An ordered monolayer of the sulfonic acid C10H5F17O3S (R-SO3H → RSO3* + ½ H2, R = 1H,1H,2H,2H-perfluorodecyl) on clean Ta(110) (molecular coverage 2.61 nm⁻², 1 per periodic cell) was studied in rev-vdW-DF2 (remark: this kind of calculation missed its lab check; such changes were mostly too negative), where its ΔΦ equals -1.73 eV.
An ordered monolayer of C6H6O (R-OH → RO* + H*, R = phenyl, H* on a surface anion) on unpassivated (110) face of rutile-structured TiO2 (molecular coverage 3.49 nm⁻², 2 per periodic cell) was studied in rev-vdW-DF2 (remark: this kind of calculation missed its lab check; sensitive to the slab's thickness; such changes were mostly too negative), where its change in work function after coating, taken as the vacuum-level step with band bending neglected equals -1.08 eV.
Within r2SCAN+rVV10 on rev-vdW-DF2 geometries, an ordered monolayer of the sulfonic acid C18H38O3S (R-SO3H → RSO3* + H*, R = octadecyl, H* on a surface anion) on unfunctionalized MgO(100) (molecular coverage 3.25 nm⁻², 2 per periodic cell) (remark: this kind of calculation missed its lab check; such changes were mostly too negative) is found to have a change in work function after coating, taken as the vacuum-level step with band bending neglected of 1.10 eV.
An ordered monolayer of the thiol C8H18S (R-SH → RS* + ½ H2, R = octyl) on clean Cu(110) (molecular coverage 5.58 nm⁻², 1 per periodic cell) was studied in r2SCAN+rVV10 on rev-vdW-DF2 geometries (remark: this kind of calculation missed its lab check; without the metal adatoms that real thiolates bind; such changes were mostly too negative; a thicker slab binds a little more weakly), where its ΔΦ equals -0.63 eV.
Within BEEF-vdW on rev-vdW-DF2 geometries, an ordered monolayer of the thiol C6HF5S (R-SH → RS* + H*, R = pentafluorophenyl, H* on a surface anion) on bare AlN(10-10) (2.59 molecules per nm², 2 per cell) (remark: this kind of calculation missed its lab check; such changes were mostly too negative) is found to have a change in work function after coating, taken as the vacuum-level step with band bending neglected of 0.55 eV.
Within optB88-vdW on rev-vdW-DF2 geometries, an ordered monolayer of the amine C8H19N (R-NH2 → RNH2*, R = octyl) on clean Ag(111) (molecular coverage 3.97 nm⁻², 2 per periodic cell) (remark: this kind of calculation missed its lab check; such changes were mostly too negative; noisy by about 0.05 eV; not every molecule is bonded to the surface) is found to have a ΔΦ of -1.70 eV.
Within BEEF-vdW on rev-vdW-DF2 geometries, an ordered monolayer of the aminosilane C15H33NSi (O-H* + R-SiMe2(NMe2) → O-SiMe2R* + HNMe2, R = undec-10-enyl) on hydroxyl-terminated α-Al2O3(0001) (bridging OH, 15.3 nm⁻²) (molecular coverage 3.41 nm⁻², 2 per periodic cell) (remark: this kind of calculation missed its lab check; such changes were mostly too negative) is found to have a change in work function after coating, taken as the vacuum-level step with band bending neglected of 0.79 eV.
Within r2SCAN+rVV10 on rev-vdW-DF2 geometries, an ordered monolayer of the thiol C8H18S (R-SH → RS* + ½ H2, R = octyl) on clean Pd(111) (molecular coverage 4.36 nm⁻², 2 per periodic cell) (remark: this kind of calculation missed its lab check; r2SCAN+rVV10's magnetism here may be an artefact; such changes were mostly too negative) is found to have a ΔΦ of -1.58 eV.
An ordered monolayer of the amine C4H11N (R-NH2 → RNH2*, R = butyl) on clean Al(111) (molecular coverage 3.63 nm⁻², 1 per periodic cell) was studied in rev-vdW-DF2 (remark: this kind of calculation missed its lab check; such changes were mostly too negative; a thicker slab binds a little more weakly), where its ΔΦ equals -2.38 eV.
Within optB88-vdW on rev-vdW-DF2 geometries, an ordered monolayer of the phosphonic acid C18H39O3P (R-PO(OH)2 → RPO3H* + ½ H2, R = octadecyl) on clean Pt(111) (molecular coverage 3.75 nm⁻², 1 per periodic cell) (remark: this kind of calculation missed its lab check; such changes were mostly too negative; noisy by about 0.05 eV) is found to have a ΔΦ of -1.74 eV.
Within rev-vdW-DF2, an ordered monolayer of the amine C10H6F17N (R-NH2 → RNH2*, R = 1H,1H,2H,2H-perfluorodecyl) on bare monoclinic ZrO2(001) (2.48 molecules per nm², 2 per cell) (remark: this kind of calculation missed its lab check; such changes were mostly too negative; the surface may rebuild to a lower form; includes a rearrangement of the surface) is found to have a change in work function after coating, taken as the vacuum-level step with band bending neglected of -0.79 eV.
Within optB88-vdW on rev-vdW-DF2 geometries, an ordered monolayer of the carboxylic acid C11H5F17O2 (R-COOH → RCOO* + ½ H2, R = 1H,1H,2H,2H-perfluorodecyl) on clean Au(111) (molecular coverage 3.43 nm⁻², 1 per periodic cell) (remark: this kind of calculation missed its lab check; such changes were mostly too negative; noisy by about 0.05 eV; without the herringbone reconstruction) is found to have a ΔΦ of 1.10 eV.